| crystal | space group | case | method | remark | result |
|---|---|---|---|---|---|
| CuAl$_2$ | I4/mcm, No. 140 | vacancy-mediated migration of potassium, Al-site substitutional–vacancy pair, vacancy also on the Al site | r2SCAN | not checked against measurements; activation energies built on it missed their lab check | migration energy along [001] 1.89 eV; upper bound on the 3D migration barrier 1.95 eV; highest saddle-point energy for solute jumps, relative to the most stable solute–vacancy pair 1.71 eV |
| TiSi$_2$ | Cmcm, No. 63 | vacancy-mediated migration of platinum, replacing titanium, paired with a titanium vacancy, with a < c < b | r2SCAN | not checked against measurements; activation energies built on it missed their lab check | migration energy along [001] 4.03 eV; upper bound on the 3D migration barrier 5.87 eV; highest saddle-point energy for solute jumps, relative to the most stable solute–vacancy pair 4.03 eV |
| Ti$_2$N | P4$_2$/mnm, No. 136 | vacancy-mediated migration of rhenium, Ti-site substitutional–vacancy pair, vacancy also on the Ti site | r2SCAN | not checked against measurements; activation energies built on it missed their lab check | E$_m$ (3D) 3.64 eV; highest saddle-point energy for solute jumps, relative to the most stable solute–vacancy pair 3.64 eV |
| MoP | P-6m2 | Re migration by the interstitial mechanism | RPBE on r²SCAN geometries | not checked against measurements | migration energy in the (001) plane 0.67 eV; E$_m$ (3D) 1.09 eV; transition-state solution energy of Re, highest saddle, vs. elemental bulk Re 7.82 eV |
| diffusion of the pair of substitutional Ti and a vacancy on Ni sites along the Σ5 (310)[001] symmetric tilt grain boundary in CsCl-type NiAl | - | - | RPBE | not checked against measurements; a lower path may exist | migration energy along [001] 1.71 eV |
| diffusion of the pair of substitutional Mo and a vacancy on Al sites in bulk CsCl-type IrAl | - | - | r2SCAN | not checked against measurements; not relaxed in its magnetic state | activation energy for migration 3.76 eV |
| CaF2 | Fm-3m | Al migration by the interstitial mechanism, path: the lowest for long-range travel, charge +1 | r2SCAN | not checked against measurements | migration energy barrier 1.23 eV |
| Re | P6$_3$/mmc, No. 194 | vacancy-mediated migration of chromium, Re-site substitutional–vacancy pair, vacancy also on the Re site | PBEsol on r²SCAN geometries | not checked against measurements | E$_m$ (3D) 1.52 eV; highest saddle-point energy for solute jumps, relative to the most stable solute–vacancy pair 1.18 eV; impurity–vacancy binding energy (positive if attractive) 0.09 eV |
| HfC | Fm$\bar{3}$m, No. 225 | manganese hopping between interstitial positions | RPBE on r²SCAN geometries | not checked against measurements | E$_m$ (3D) 1.21 eV; transition-state solution energy of Mn, highest saddle, vs. elemental bulk Mn 7.46 eV |
| ZrN | Fm$\bar{3}$m, No. 225 | vacancy-mediated migration of magnesium, Zr-site substitutional–vacancy pair, vacancy also on the Zr site | PBEsol on r²SCAN geometries | not checked against measurements; activation energies built on it missed their lab check | E$_m$ (3D) 4.26 eV; highest saddle-point energy for solute jumps, relative to the most stable solute–vacancy pair 2.32 eV |
| Mo$_2$C | Pbcn, No. 60 | vacancy-mediated migration of chromium, replacing molybdenum, paired with a molybdenum vacancy, with a < c < b | optB86b-vdW on r²SCAN geometries | not checked against measurements; activation energies built on it missed their lab check | migration energy along [100] 2.64 eV; in-plane (010) migration barrier, upper bound 2.68 eV; upper bound on the 3D migration barrier 2.69 eV; highest saddle-point energy for solute jumps, relative to the most stable solute–vacancy pair 2.39 eV |
| Ti$_2$AlN | P6$_3$/mmc, No. 194 | chromium hopping between interstitial positions | RPBE on r²SCAN geometries | not checked against measurements | migration energy in the (001) plane 0.27 eV; upper bound on the 3D migration barrier 4.87 eV; transition-state solution energy of Cr, highest saddle, vs. elemental bulk Cr 3.36 eV |
| TiSi | Pnma | Ir migration by the interstitial mechanism, axes b < c < a | RPBE on r²SCAN geometries | not checked against measurements | migration energy along [010] 1.59 eV; E$_m$ (3D) 1.59 eV; transition-state solution energy of Ir, highest saddle, vs. elemental bulk Ir 4.45 eV |
| NbN | P-6m2 | In migration by the vacancy mechanism, on Nb's site, paired with a vacancy of Nb | PBEsol on r²SCAN geometries | not checked against measurements; activation energies built on it missed their lab check | migration energy in the (001) plane 3.13 eV; upper bound on the 3D migration barrier 3.40 eV; highest saddle-point energy for solute jumps, relative to the most stable solute–vacancy pair 1.40 eV |
| WSi$_2$ | I4/mmm, No. 139 | vacancy-mediated migration of palladium, W-site substitutional–vacancy pair, vacancy also on the W site | PBEsol on r²SCAN geometries | not checked against measurements; an upper bound; activation energies built on it missed their lab check | migration energy in the (001) plane 6.74 eV; upper bound on the 3D migration barrier 7.72 eV; highest saddle-point energy for solute jumps, relative to the most stable solute–vacancy pair 3.08 eV |
| MoC | P$\bar{6}$m2, No. 187 | sodium hopping between interstitial positions | r2SCAN | not checked against measurements | migration energy in the (001) plane 0.86 eV; E$_m$ (3D) 1.21 eV; transition-state solution energy of Na, highest saddle, vs. elemental bulk Na 11.31 eV |
| TaN | P$\bar{6}$m2, No. 187 | vanadium hopping between interstitial positions | r2SCAN | not checked against measurements | migration energy in the (001) plane 2.92 eV; E$_m$ (3D) 3.20 eV; transition-state solution energy of V, highest saddle, vs. elemental bulk V 12.54 eV |
| diffusion of the pair of substitutional W and a vacancy on Ni sites in bulk MnP-type NiSi | - | - | RPBE | not checked against measurements | activation energy for migration 1.97 eV |
| diffusion of the pair of substitutional S and a vacancy on Si sites along the (114)[1-10] symmetric tilt grain boundary in C11b MoSi2 | - | - | RPBE | not checked against measurements | migration energy along [1$\bar{1}$0] 2.07 eV; migration energy along [22$\bar{1}$] 3.45 eV; lowest-direction migration energy relative to bulk 1.02 eV; migration barrier in the easiest direction minus the bulk's, plus the segregation energy -1.45 eV |
| Ta | P4$_2$/mnm, No. 136 | iridium hopping between interstitial positions | optB86b-vdW on r²SCAN geometries | not checked against measurements; activation energies built on it missed their lab check | migration energy along [001] 0.82 eV; E$_m$ (3D) 1.15 eV |
| zinc-blende GaP | F-43m | Zn migration by the interstitial mechanism, path: the lowest for long-range travel, charge 0 | HSE06 | not checked against measurements | migration energy barrier 1.17 eV |
| Ni2Si | Pnma | Os migration by the interstitial mechanism, axes b < a < c | optB86b-vdW on r²SCAN geometries | not checked against measurements | migration energy along [010] 1.88 eV; transition-state solution energy of Os, highest saddle, vs. elemental bulk Os 5.46 eV |
| VN | P$\bar{6}$m2, No. 187 | vacancy-mediated migration of indium, V-site substitutional–vacancy pair, vacancy also on the V site | PBEsol on r²SCAN geometries | not checked against measurements; a structure wasn't relaxed in its final electronic state; activation energies built on it missed their lab check | migration energy in the (001) plane 2.76 eV; upper bound on the 3D migration barrier 3.01 eV; highest saddle-point energy for solute jumps, relative to the most stable solute–vacancy pair 1.48 eV |
| diffusion of the interstitial H along the coincidence interface of C54 TiSi2(001) with Ta-terminated WC-type TaN(0001) | - | surface cells 7:19, twist θ = 4.2°, ε(TaN) = -1.2% and -1.8%, a < b < c | RPBE | the same calculation in r2SCAN missed its lab check; an idealized interface; not relaxed in its magnetic state | migration energy along [110] 0.72 eV; migration activation energy in-plane, at right angles to [110] 0.72 eV; lowest-direction migration energy relative to bulk 0.33 eV; migration barrier in the easiest direction minus the bulk's, plus the segregation energy -0.31 eV |